PBEsol run on Sr₂PdPtAg₂Ge₄ (space group C222) finished: average volume per atom = 20 Å³/atom
r2SCAN+D3(BJ)-ATM run on double perovskite Cs₂NaScBr₆ finished: min. optical phonon freq. at Γ (imag. as negative) = 19.16 cm⁻¹, orientationally averaged electronic relative permittivity εr,∞ = 3.146, mean long-wavelength refractive index = 1.774, birefringence (ne − no) = 0.000
PBEsol run on hexagonal diamond Sn (space group P63/mmc) (remark: without LO-TO splitting) finished: top zone-centre optical mode = 190 cm⁻¹ [expt.: Sn (β-Sn, I41/amd): highest zone-centre phonon 132.5 cm⁻¹ (Γ5 mode, neutron scattering)]
PBEsol run on InGa2NSb2 (space group Cm) (remark: without LO-TO splitting) finished: top zone-centre optical mode = 550 cm⁻¹
HSE06 run on AlSc2In (space group Cmcm) finished: min. optical phonon freq. at Γ (imag. as negative) = 33.78 cm⁻¹
rVV10 run on TaMoS3Te (space group P3m1), +2% biaxial strain in the (0001) plane, other dimensions held (remark: without LO-TO splitting) finished: top zone-centre optical mode = 400 cm⁻¹
LDA run on CdInAsTe (space group R3m) finished: calculated band gap = 0.0 eV
r2SCAN run on strontium lead oxide (SrPbO₂) (space group Pmc2₁) (remark: doubtful: it includes the strain energy of another functional's geometry) finished: formation energy from the elements = -2.1 eV per atom
AM05 run on strontium actinium aluminum oxide (SrAcAlO₄) (space group I4mm) finished: reciprocal of the direction-averaged inverse hole effective mass = 1.792 m_e
HISS run on zirconium niobium arsenide (ZrNbAs) (space group I4/mmm), biaxially strained by +0.8% in the (001) plane finished: N(E) within ~0.2 eV of EF = 0.451 states/eV per atom, strain energy per atom = 2.649 meV atom⁻¹, average in-plane normal stress (+ tensile, − compressive) = 2.773 GPa
MACE-MPA-0 (machine-learned potential) run on intermetallic Sc₂CoPd (space group P4/mmm) (remark: without LO-TO splitting) finished: top zone-centre optical mode = 258 cm⁻¹
r2SCAN run on MAX-phase Zr₂InN, biaxially strained by +2% in the (112̄0) plane finished: strain along the (112̄0) plane normal = -1.200 %
HSE06 run on Ag₂HgGeSe₃Te (space group Cm), at 2 GPa finished: calculated band gap = 0.5 eV
r2SCAN run on intermetallic TiAu₂ (space group P4/nmm) finished: intrinsic resistivity at 300 K = 17 micro-ohm cm
vdW-DF run on intermetallic SrLaAu₄ (space group Cmmm) finished: N(E) within ~0.4 eV of EF = 0.579 states/eV per atom
r2SCAN run on lead cadmium telluride (Pb₆CdTe₇) (space group I4/mmm) finished: reciprocal of the direction-averaged inverse hole effective mass = 0.219 m_e
PBEsol run on aluminum zirconium titanium oxide (Al₄ZrTiO₁₀) (space group Amm2) finished: average volume per atom = 11 Å³/atom
MN15-L run on strontium silver gold antimonide (Sr₂AgAu₄Sb₃) (space group P4̄m2), in the Ba₂AgAu₄Sb₃ lattice finished: N(E) within ~0.2 eV of EF = 0.279 states/eV per atom
r2SCAN run on zirconium tantalum niobium germanide (ZrTaNb₂Ge₂) (space group P4mm) finished: formation energy from the elements = -0.5 eV per atom
r2SCAN run on Zn2InN (space group R-3m) finished: N(E) within ~0.2 eV of EF = 0.233 states/eV per atom, Fermi-surface average of vF = 5.941 10⁵ m/s, ħω_p (directional average) = 4.873 eV, in-plane Drude plasma frequency = 5.472 eV, product of resistivity and electron mean free path, averaged over directions = 17.69 10⁻¹⁶ Ω m², basal-plane resistivity scaling figure of merit (ρ0λ) = 16.36 10⁻¹⁶ Ω m²
HSEsol run on calcium copper platinum silicide (CaCuPtSi₂) (space group I4̄m2), biaxially strained by +2.4% in the (001) plane finished: calculated band gap = 0.0 eV
r2SCAN+D3(BJ) run on NbPt₂S₃Se₃ (space group Cm) finished: avg. NN distance at the Nb site (6 neighbors) = 2.565 angstrom
HSE06 run on calcium silver silicide (CaAgSi₃) (space group I4mm) (remark: doubtful: it includes the strain energy of another functional's geometry) finished: formation energy from the elements = -0.1 eV per atom
PBEsol+DMFT run on Ti2Co (space group I4/mmm) finished: largest lasting magnetic moment of any d shell in the paramagnetic regime = 0.333 Bohr magnetons, maximum equal-time d-shell moment = 1.651 Bohr magnetons, m*/m_band = 1.431